First-principles data

When Mn2P (space group I4/mcm) is calculated with r2SCAN meta-GGA, the near-Fermi-level density of states (DOS, window half-width ≈ 0.4 eV) is 1.113 states/eV per atom.
When AgCuPd6Ca8 (space group Fmm2) (-4.5% biaxial strain parallel to (100)) is calculated with OFR2, the near-Fermi-level density of states (DOS, window half-width ≈ 0.4 eV) is 0.393 states/eV per atom.
When SnHfSe2Te2 (space group P3m1) (external pressure of 6 GPa) is calculated with mBEEF, the near-Fermi-level density of states (DOS, window half-width ≈ 0.4 eV) is 0.265 states/eV per atom.
When W6Zr7O30 (space group P3) (cell parameters taken from Ti7W6O30) is calculated with r2SCAN meta-GGA, the near-Fermi-level density of states (DOS, window half-width ≈ 0.4 eV) is 0.237 states/eV per atom.
When RhTiP (space group Pnma) is calculated with HSEsol, the near-Fermi-level density of states (DOS, window half-width ≈ 0.4 eV) is 0.195 states/eV per atom.
When Al7Co2Nb2Ta (space group Cm) is calculated with WC, the near-Fermi-level density of states (DOS, window half-width ≈ 0.4 eV) is 0.666 states/eV per atom.
We ran r2SCAN+rVV10 on Nb2TaSi6 (space group P1) and found that its near-Fermi-level density of states (DOS, window half-width ≈ 0.4 eV) is 0.296 states/eV per atom and its energy difference ΔE with respect to the C222 ordered configuration is 0.076 meV per atom.
When InCu3Sb2 (space group Cmcm) is calculated with MS-B86bl, the near-Fermi-level density of states (DOS, window half-width ≈ 0.4 eV) is 0.367 states/eV per atom.
When Al2Cd5 (space group C2/c) (cell parameters taken from Ag5Al2) is calculated with AM05, the near-Fermi-level density of states (DOS, window half-width ≈ 0.4 eV) is 0.333 states/eV per atom.
When GaZnRuMn (space group F-43m) (parallel spins) is calculated with WC, the near-Fermi-level density of states (DOS, window half-width ≈ 0.4 eV) is 0.464 states/eV per atom, the degree of spin polarisation around E_F is -29.24 % and the maximum local spin moment is 3.275 Bohr magnetons.
When TiTa2Sr3O9 (space group P-3m1) (ε = -2.4% along [11-20], all other strain components zero) is calculated with DFT (PBEsol), the near-Fermi-level density of states (DOS, window half-width ≈ 0.4 eV) is 0.211 states/eV per atom, the total energy per atom referenced to zero strain is 7.874 meV per atom and the uniaxial stress (tension positive) is -8.021 GPa.
We ran DFT (PBEsol) on Ga7Fe5 (space group I4mm) and found that its near-Fermi-level density of states (DOS, window half-width ≈ 0.4 eV) is 0.753 states/eV per atom, its degree of spin polarisation around E_F is -41.74 % and its maximum local spin moment is 1.790 Bohr magnetons.
When MoVB2 (space group P-1) is calculated with DFT (PBEsol), the near-Fermi-level density of states (DOS, window half-width ≈ 0.4 eV) is 0.453 states/eV per atom and the energy difference ΔE with respect to the Amm2 ordered configuration is 15.21 meV per atom.
When ZrScTi2Ni8Zn4 (space group I4/mmm) is calculated with r2SCAN meta-GGA, the near-Fermi-level density of states (DOS, window half-width ≈ 0.4 eV) is 0.720 states/eV per atom.
When TaW3SSe7 (space group P3m1) (-1.5% uniaxial strain along [11-20]) is calculated with rev-vdW-DF2, the near-Fermi-level density of states (DOS, window half-width ≈ 0.4 eV) is 0.228 states/eV per atom, the total energy per atom referenced to zero strain is 2.777 meV per atom and the uniaxial stress (tension positive) is -2.729 GPa.
When Ni7PdSi8 (space group Cm) (-1% biaxial strain parallel to (010)) is calculated with DFT (PBEsol), the near-Fermi-level density of states (DOS, window half-width ≈ 0.4 eV) is 0.275 states/eV per atom, the total energy per atom referenced to zero strain is 1.638 meV per atom and the average in-plane normal stress (+ tensile, − compressive) is -1.543 GPa.
When Sn4Si3 (space group R3m) is calculated with DFT (PBEsol), the near-Fermi-level density of states (DOS, window half-width ≈ 0.4 eV) is 0.134 states/eV per atom.
We ran DFT (PBEsol) on NiPdCaSrAs4 (space group P1) (uniaxial strain ∥ [100]: +1%) and found that its near-Fermi-level density of states (DOS, window half-width ≈ 0.4 eV) is 0.374 states/eV per atom, its total energy per atom referenced to zero strain is 0.370 meV per atom and its uniaxial stress (tension positive) is 0.652 GPa.
We ran HISS on Al5Co6Nb (space group Cmmm) and found that its near-Fermi-level density of states (DOS, window half-width ≈ 0.4 eV) is 0.380 states/eV per atom, its degree of spin polarisation around E_F is -39.03 % and its maximum local spin moment is 1.584 Bohr magnetons.
When Ir8HfMg3 (space group P3m1) is calculated with HSE06 hybrid DFT, the near-Fermi-level density of states (DOS, window half-width ≈ 0.4 eV) is 0.401 states/eV per atom.
When Cr3Sn2S8 (space group C2/m) (cell parameters taken from Sn2Cr3Se8) is calculated with r2SCAN meta-GGA, the near-Fermi-level density of states (DOS, window half-width ≈ 0.4 eV) is 0.225 states/eV per atom, the degree of spin polarisation around E_F is -10.28 % and the maximum local spin moment is 2.993 Bohr magnetons.
We ran r2SCAN meta-GGA on Al4In2N3P3 (space group P3m1) and found that its near-Fermi-level density of states (DOS, window half-width ≈ 0.4 eV) is 0.041 states/eV per atom.
We ran r2SCAN+rVV10 on Sn4Ga3AlS4 (space group Pm) and found that its near-Fermi-level density of states (DOS, window half-width ≈ 0.4 eV) is 0.281 states/eV per atom.
When Ni4PdCoPt2Si4 (space group Amm2) (+1% biaxial strain parallel to (001)) is calculated with SOGGA11, the near-Fermi-level density of states (DOS, window half-width ≈ 0.4 eV) is 0.460 states/eV per atom, the total energy per atom referenced to zero strain is 1.915 meV per atom and the average in-plane normal stress (+ tensile, − compressive) is 2.590 GPa.
When TiCu2Al (space group P4/mmm) (P4/mmm order with 33% unlike pairs) is calculated with BEEF-vdW, the near-Fermi-level density of states (DOS, window half-width ≈ 0.4 eV) is 0.639 states/eV per atom, the degree of spin polarisation around E_F is 6.41 % and the maximum local spin moment is 0.564 Bohr magnetons.
When Bi2Ba3O7 (space group I4/mmm) (+3% biaxial strain parallel to (001)) is calculated with SCAN, the near-Fermi-level density of states (DOS, window half-width ≈ 0.4 eV) is 0.148 states/eV per atom.
We ran r2SCAN+D4 on C12H8Br2AuN4 (space group P-1) (external pressure of 7.5 GPa) (remark: doubtful: the average over energy may be far from the value at the Fermi level itself, and can even change the other way) and found that its near-Fermi-level density of states (DOS, window half-width ≈ 0.4 eV) is 0.103 states/eV per atom.
We ran r2SCAN+SOC on PdNbSi (space group Pnma) (+1% biaxial strain parallel to (001)) and found that its near-Fermi-level density of states (DOS, window half-width ≈ 0.4 eV) is 0.526 states/eV per atom.
When Al6AgCo5 (space group Cmmm) is calculated with LAK, the near-Fermi-level density of states (DOS, window half-width ≈ 0.4 eV) is 0.350 states/eV per atom, the degree of spin polarisation around E_F is 10.67 % and the maximum local spin moment is 1.054 Bohr magnetons.
We ran r2SCAN+rVV10 on VMo2TiTe8 (space group Pmm2) and found that its near-Fermi-level density of states (DOS, window half-width ≈ 0.4 eV) is 0.521 states/eV per atom, its degree of spin polarisation around E_F is -8.51 % and its maximum local spin moment is 1.258 Bohr magnetons.
We ran DFT (PBEsol) on Ni7PdPtFe3 (space group Fmmm) (Fmmm ordered phase, 80% dissimilar pairs) and found that its near-Fermi-level density of states (DOS, window half-width ≈ 0.4 eV) is 0.901 states/eV per atom, its degree of spin polarisation around E_F is -57.92 %, its maximum local spin moment is 3.037 Bohr magnetons and its energy difference ΔE with respect to the Pmm2 ordered configuration is -1.908 meV per atom.
We ran r2SCAN meta-GGA on C9Si7 (space group P3m1) and found that its near-Fermi-level density of states (DOS, window half-width ≈ 0.4 eV) is 0.150 states/eV per atom.